Calculated properties

compound; space group; method; result
Sb2H8IBr; P4mm; vdW-DF-C09; "VRH shear modulus G 10.76 GPa; VRH-averaged elastic modulus E 27.91 GPa; highest zone-center phonon frequency of the computed cell 1858 1/cm; E_mix (ref. SbH4Br and SbH4I, both P4/nmm) 6.161 meV atom⁻¹; Poisson's ratio (Voigt–Reuss–Hill average) 0.296"
Mg2Au2Ag3; C2/m; EAM (force field); "VRH shear modulus G 21.39 GPa; VRH-averaged elastic modulus E 59.16 GPa; Poisson's ratio (Voigt–Reuss–Hill average) 0.383; v_L (polycrystal) 3.357 km s⁻¹; speed of sound (shear waves, polycrystal) 1.462 km s⁻¹; Debye characteristic temperature from elastic data 187.0 K"